First-principles data

derived from our DFT code (r²SCAN), and from the RPA on the lowest face (on RPBE's orbitals, with r²SCAN's relaxation) predicts that Os₂TaAl in #225 has a Griffith fracture toughness (RPA) of 1.68 MPa √m.
derived from VASP (r²SCAN), and from the RPA on the lowest face (on RPBE's orbitals, with r²SCAN's relaxation) gives 3C-SiC in #216 a Griffith fracture toughness (RPA) of 1.77 MPa √m.
derived from our DFT code (r²SCAN), and from the RPA on the lowest face (on RPBE's orbitals, with r²SCAN's relaxation) gives BaBe₃O₄ in #190 a Griffith fracture toughness (RPA) of 0.58 MPa √m.
derived from our DFT code (r²SCAN), and from the RPA on the lowest face (on RPBE's orbitals, with r²SCAN's relaxation) predicts that AlSiCN in #156 has a Griffith fracture toughness (RPA) of 1.44 MPa √m.
derived from our DFT code (r²SCAN), and from the RPA on the lowest face (on RPBE's orbitals, with r²SCAN's relaxation) predicts that Mg₂AlSbO₆ in #146 has a Griffith fracture toughness (RPA) of 0.75 MPa √m.